First-principles data

Ti₆Al₂PN (C2/m, no. 12) was studied in DFT-r2SCAN, where its cell volume per atom equals 15.3 Å³/atom.
Within DFT-r2SCAN, Mn on the Si site in NiSi (Pmmn, no. 59) (1 out of 16) is found to have an a of 2.916 Å, a lattice parameter b of 3.310 Å, a c-axis lattice parameter of 4.708 Å, an average distance from the dopant site to its 6 nearest neighbors of 2.468 Å and a ΔV/V (per-atom volumes) of 0.448 %.
CaScCuSe₃ (P2₁/m, no. 11) was studied in DFT-PBEsol (remark: doubtful: the gap is so narrow that the bands may be inverted), where its orientationally averaged effective hole mass (harmonic average) equals 0.545 m₀.
A (001)-oriented surface of Ta₂NbW₃Mo₆ (Immm, no. 71) (thickness t = 6.7 Å) was studied in DFT-HSE06, where its N(E) within ~0.2 eV of EF equals 0.812 states/eV per atom.
A (010)-oriented surface of Cd₂P₃I (C2/c, no. 15) (thickness t = 9.3 Å) was studied in DFT-HSE06, where its mean NN distance equals 2.428 Å, its z_max − z_min of the slab's atomic positions equals 8.704 Å and its shortest interatomic distance equals 2.163 Å.
Within WC, a neutral vacancy on the O sublattice (next to 2 Al and 1 Fe) in FeAlO₄ (I4₁md, no. 109) (simulation box of 36 atoms) (remark: not the ground state) is found to have a calculated ε(lowest unoccupied) − ε(highest occupied) of 0.000 eV.
Within DFT-HSE06, a (112̄0)-oriented surface of MgHf₂Ni₄Al (P3̄m1, no. 164) (thickness t = 10.3 Å) is found to have a N(E) within ~0.2 eV of EF of 0.473 states/eV per atom.
ZnInAl₁₀ (C2/m, no. 12) was studied in DFT (LDA), where its N(E) within ~0.4 eV of EF equals 0.350 states/eV per atom.